DFT results

Formula	Symmetry	Functional	Result
K2Ni3C14Te4	P6/m, hexagonal	r²SCAN	density ρ 3.85 g/cm³; decomposition energy ΔEd (compound minus competing phases) 20 meV per atom; atomization energy per atom 5.90 eV/atom; DOS at EF 0.09 per eV per atom
Lu8InAl7O24	P-1, triclinic	PBE0	density ρ 8.43 g/cm³; decomposition energy ΔEd (compound minus competing phases) 44 meV per atom
tau-boride Ta2Ni21B6	-	r²SCAN	density ρ 9.73 g/cm³; decomposition energy ΔEd (compound minus competing phases) -5 meV per atom; atomization energy per atom 5.52 eV/atom; DOS at EF 0.64 per eV per atom
SrY2Rh9	R-3m	r²SCAN	density ρ 9.46 g/cm³; decomposition energy ΔEd (compound minus competing phases) -1 meV per atom; atomization energy per atom 5.37 eV/atom; DOS at EF 0.97 per eV per atom
Ta3Si2	I-42m	r²SCAN	density ρ 12.26 g/cm³; decomposition energy ΔEd (compound minus competing phases) 167 meV per atom; atomization energy per atom 7.08 eV/atom; DOS at EF 0.52 per eV per atom
LaNiF6	P-1, triclinic	r²SCAN+U	density ρ 5.55 g/cm³; decomposition energy ΔEd (compound minus competing phases) 31 meV per atom
Os4PoTe7	R3, rhombohedral	r²SCAN+rVV10	density ρ 11.51 g/cm³; decomposition energy ΔEd (compound minus competing phases) 46 meV per atom; atomization energy per atom 4.56 eV/atom
NaLaBiSb3O11	P23, cubic	r²SCAN	density ρ 6.95 g/cm³; decomposition energy ΔEd (compound minus competing phases) 24 meV per atom; atomization energy per atom 4.67 eV/atom
ZrGa2Ge	Cmcm, orthorhombic	r²SCAN	density ρ 7.15 g/cm³; decomposition energy ΔEd (compound minus competing phases) 43 meV per atom; atomization energy per atom 4.27 eV/atom; DOS at EF 0.27 per eV per atom
Mg4Ni4RuRh3In4	P-43m, cubic	r²SCAN	density ρ 8.31 g/cm³; decomposition energy ΔEd (compound minus competing phases) 30 meV per atom; atomization energy per atom 3.92 eV/atom; DOS at EF 0.36 per eV per atom
SrCa3Cu4N4	P-4m2	r²SCAN	density ρ 4.58 g/cm³; decomposition energy ΔEd (compound minus competing phases) 6 meV per atom; atomization energy per atom 4.19 eV/atom
Ni2Cu4Zn5Ga2	R-3m, rhombohedral	r²SCAN	density ρ 8.34 g/cm³; decomposition energy ΔEd (compound minus competing phases) 34 meV per atom; atomization energy per atom 3.10 eV/atom; DOS at EF 0.25 per eV per atom
PtCuBe2	P21, monoclinic	r²SCAN	density ρ 10.53 g/cm³; decomposition energy ΔEd (compound minus competing phases) 86 meV per atom; atomization energy per atom 4.69 eV/atom; DOS at EF 0.32 per eV per atom
CaYAlGeO6	P21, monoclinic	r²SCAN	density ρ 5.24 g/cm³; atomization energy per atom 6.14 eV/atom
TaIrB	Pnma, orthorhombic	r²SCAN	density ρ 17.03 g/cm³; decomposition energy ΔEd (compound minus competing phases) 125 meV per atom; atomization energy per atom 7.74 eV/atom; DOS at EF 0.48 per eV per atom
SrCu16In8B7HSe31	P1	r²SCANh	density ρ 5.67 g/cm³